{"formula": "Lu11Ge10", "sg": "I4/mmm", "xc": "r2SCAN", "density [g/cc]": 9.77, "ΔE vs. competing phases [meV per atom]": 13, "cohesive energy (E_coh) [eV per atom]": 4.99, "electronic DOS g(EF) [per eV per atom]": 0.33}
{"formula": "Zn3Te2Se", "sg": "Cc", "xc": "r2SCAN", "density [g/cc]": 5.53, "ΔE vs. competing phases [meV per atom]": 14, "cohesive energy (E_coh) [eV per atom]": 2.56}
{"formula": "K3GdI6", "sg": "P21/c", "xc": "r2SCAN+rVV10", "density [g/cc]": 4.03, "ΔE vs. competing phases [meV per atom]": 13, "cohesive energy (E_coh) [eV per atom]": 3.24}
{"formula": "AgHg2InTe4", "sg": "I-42m", "xc": "r2SCAN", "density [g/cc]": 6.77, "ΔE vs. competing phases [meV per atom]": 0, "cohesive energy (E_coh) [eV per atom]": 2.20}
{"formula": "CdSiN2", "sg": "Pna21", "xc": "r2SCAN+D4", "density [g/cc]": 5.96, "ΔE vs. competing phases [meV per atom]": -3}
{"formula": "defect chalcopyrite cadmium gallium selenide", "xc": "r2SCAN", "density [g/cc]": 5.16, "ΔE vs. competing phases [meV per atom]": -19, "cohesive energy (E_coh) [eV per atom]": 3.16, "measured": "density = 5.32 g/cm³ (defect chalcopyrite)"}
{"formula": "Zr21S8", "sg": "I4/m", "xc": "r2SCAN", "density [g/cc]": 6.28, "ΔE vs. competing phases [meV per atom]": 12, "cohesive energy (E_coh) [eV per atom]": 5.96, "electronic DOS g(EF) [per eV per atom]": 0.72}
{"formula": "half-Heusler TiPdSn", "sg": "F-43m", "xc": "r2SCAN", "density [g/cc]": 7.72, "ΔE vs. competing phases [meV per atom]": -104, "cohesive energy (E_coh) [eV per atom]": 4.65}
{"formula": "Zn3BeSe4", "sg": "I-42m", "xc": "r2SCAN", "density [g/cc]": 5.10, "ΔE vs. competing phases [meV per atom]": 10, "cohesive energy (E_coh) [eV per atom]": 3.15}
{"formula": "CuGa3As2Te2", "sg": "P-4m2", "xc": "r2SCAN+rVV10", "density [g/cc]": 5.71, "ΔE vs. competing phases [meV per atom]": 16, "cohesive energy (E_coh) [eV per atom]": 3.41}
{"formula": "β-Mg2P2O7", "sg": "C2/m", "xc": "r2SCAN", "density [g/cc]": 3.17, "ΔE vs. competing phases [meV per atom]": -18, "cohesive energy (E_coh) [eV per atom]": 5.49, "measured": "Mg2P2O7 (monoclinic, P21/c): density = 3.06 g/cm³"}
{"formula": "Sb4O5Cl2", "sg": "P21/c", "xc": "r2SCAN+rVV10", "density [g/cc]": 4.98, "ΔE vs. competing phases [meV per atom]": -5, "cohesive energy (E_coh) [eV per atom]": 3.95, "measured": "density = 5.01 g/cm³"}